eta2-AlCu, point defect Pd$_{\mathrm{Cu}}$ (site 2 of 3), 1 of 15 replaced by hybrid DFT (HSE06) → density of electronic states g(E) within roughly 0.4 eV on either side of the Fermi level 0.164 states/eV per atom